DFT results

RuCo5 (space group C2/m), (100) surface, 18.3 Å film by GGA-PBEsol → work function 5.10 eV
ZrSnSe4, Sb substituting for Sn in a sheet, 1 in 6 by GGA-PBE → work function 5.96 eV
HfMoP (space group P-62m), (10-10) surface, 18.0 Å thick film by GGA-PBE → work function 3.89 eV
zirconium monocarbide, thin (001)-oriented layer, thickness ≈ 12 Å, Ti substituted for the outermost Zr by GGA-PBEsol → work function 4.94 eV
NaTiWO4, ultrathin sheet by GGA-PBEsol (remark: doubtful) → work function 6.59 eV
CuAuSn (space group I4/mmm), (001) surface, 12.8 Å thick film by GGA-PBEsol → work function 4.61 eV
WRe, thin (010)-oriented layer, ~9 Å slab cut parallel to the {110} planes of the cubic parent structure by GGA-PBE → work function 5.01 eV
AuCdSn2, thin (10-10)-oriented layer, approximately 12 Å thick, indexed in the ordered unit cell, with Ge on the outermost Sn sites by PW91 → work function 4.30 eV
tantalum diselenide, v_Se (q = 0) in a sheet, supercell of 36 atoms by GGA-PBE → work function 5.17 eV
HfTiSbP (space group P63mc), (11-20) surface, 5.6 Å film by GGA-PBE → work function 4.25 eV
Cs2TaCl6 (space group Fm-3m), (111) surface, 12.3 Å thick film by r²SCAN → work function 3.20 eV
Mn3Sn (space group P63/mmc), (0001) surface, 8.5 Å thick film by vdW-DF-C09 → work function 4.38 eV
NbWO4, thin (100)-oriented layer, film thickness ca. 10 Å, Miller indices {110} in the underlying tetragonal lattice, Se substitution at the outermost O positions by r²SCAN → work function 4.68 eV
tungsten disilicide, thin (001)-oriented layer, thickness ≈ 8 Å by r²SCAN → work function 4.62 eV
ordered NbSe1.25S0.75, ultrathin sheet by GGA-PBEsol → work function 5.75 eV
SrAl2Si2 (space group P-3m1), (10-11) surface, 13.1 Å film by GGA-PBEsol → work function 4.17 eV
CuSnO2 (space group P4mm), sheet, 1 layer by rev-vdW-DF2 (remark: doubtful) → work function 5.33 eV
hafnium ditelluride, Te_Hf (q = 0) in a sheet, supercell of 36 atoms by HSE (remark: doubtful: this k-mesh is coarse for a metal) → work function 4.55 eV
ordered NbW0.5Mo0.5 (space group Cmmm), (010) surface, 9.1 Å thick film by GGA-PBEsol → work function 4.64 eV
TiNbRu2 (space group Fm-3m), (110) surface, 6.6 Å thick film by GGA-PBEsol → work function 4.62 eV
Fe2Ni2AsP (space group R-3m), (11-20) surface, 5.6 Å thick film by GGA-PBEsol → work function 4.56 eV
α2-trititanium aluminide, (0001) surface, 6.9 Å thick film by GGA-PBE → work function 4.30 eV
tantalum phosphide (space group I41md), (110) surface, 5.9 Å thick film by GGA-PBE → work function 3.83 eV
K2NiF4-type Cs2AgF4 (space group I4/mmm), (001) surface, 14.8 Å thick film by r²SCAN → work function 4.43 eV